DFT results

ωB97M-V//ωB97X-D3(BJ) run on reaction AsO2(g) + e⁻ → AsO(g) + O⁻(g) (remark: not checked against measurements) finished: thermochemical threshold energy at 0 K = 2.04 eV
r²SCAN-D4//ωB97X-D3(BJ) run on electron-induced heterolytic cleavage LuH3 → LuH2⁺ + H⁻ in the gas phase (remark: not checked against measurements) finished: thermochemical threshold energy at 0 K = 8.80 eV
B2GP-PLYP-D3(BJ)//ωB97X-D3(BJ) run on the gas-phase ion-pair formation e⁻ + Nb(NH2)2 → Nb(NH2)⁺ + NH2⁻ + e⁻ (remark: not checked against measurements) finished: thermochemical threshold energy at 0 K = 9.94 eV
ωB97M-V//ωB97X-D3(BJ) run on reaction SnO(OH)(g) + e⁻ → Sn(OH)(g) + O⁻(g) (remark: not checked against measurements) finished: thermochemical threshold energy at 0 K = 2.07 eV
r²SCAN-D4//ωB97X-D3(BJ) run on gas-phase dissociative ionization e⁻ + HNEt2 → NHEt + C2H5⁺ + 2 e⁻, parent molecule: diethylamine finished: thermochemical threshold energy at 0 K = 11.34 eV
B2GP-PLYP-D3(BJ)//ωB97X-D3(BJ) run on gas-phase dissociative electron attachment e⁻ + nPrCHO → nPr⁻ + HCO, parent molecule: butanal (remark: not checked against measurements) finished: thermochemical threshold energy at 0 K = 3.56 eV
r²SCAN-D4//ωB97X-D3(BJ) run on ionizing collision of an electron with a free AlCl3(CO) molecule producing AlCl2(CO) + Cl⁺ + 2e (remark: not checked against measurements) finished: thermochemical threshold energy at 0 K = 17.84 eV
CCSD(T)//ωB97X-D3(BJ) run on dissociative ionization of gaseous BiI by electron impact to give Bi + I⁺ + 2 e⁻ (remark: not checked against measurements) finished: thermochemical threshold energy at 0 K = 12.18 eV